formula; symmetry; case; theory; refractive index at 589 nm with excitons; experiment
K2NiF4-type Ca₂O₄Si; -; +3% biaxial strain in the (100) plane, other dimensions held; HSE06+BSE; 1.969; unstrained Ca2O4Si (β (larnite), P21/c): refractive index 1.715 (at 589 nm)
orthorhombic strontium hafnium oxide (SrHfO₃); Cmcm, no. 63; -1.5% biaxial strain in the (010) plane; HSE06+BSE; 2.113; -
rhombohedral H₃IO; R3m, no. 160; on the lattice of H3OBr; HSE06+BSE; 2.036; -
4H-CSi; P6₃mc, no. 186; -1.2% biaxial strain in the (0001) plane; HSE06+BSE; 2.635; unstrained CSi (4H, P63mc): refractive index 2.7
InAl2N3; Imm2; -; HSE06+BSE; 2.374; -
monoclinic calcium tin bromide (CaSnBr₄); C2/m, no. 12; -; HSE06+BSE; 2.368; -
SnO2; C2/m; -; HSE06+BSE; 2.013; SnO2 (tetragonal, P42/mnm): refractive index 1.997 (293 K)
orthorhombic calcium magnesium oxide (CaMgO₂); Pmmn, no. 59; +0.8% biaxial strain in the (001) plane; HSE06+BSE; 1.958; -
tetragonal HNaS; I4/m, no. 87; +2.4% biaxial strain in the (001) plane; G0W0+BSE; 1.935; -
rhombohedral zinc gallium aluminum oxide (Zn₂Ga₃AlO₈); R3̄m, no. 166; +3% biaxial strain in the (0001) plane; HSE06+BSE; 1.954; -
zincblende GeSi; -; at 4.5 GPa; HSE06+BSE; 4.409; -
rhombohedral strontium calcium sulfide (SrCaS₂); R3̄m, no. 166; -; HSE06+BSE; 2.358; -